formula; symmetry; system; theory; remark; bond length d of the most stretched Si–Si pair at a shear strain of 24.5% [Å]; bond length d of the most stretched Si–Si pair at a shear strain of 26.2% [Å]; bond length d of the most stretched Si–Si pair at a shear strain of 28% [Å]
Si; Fd-3m; in shear on (111) along [-1-12], other stresses relaxed; DFT (r2SCAN); past the first instability in r2SCAN; 2.434; 2.448; 2.464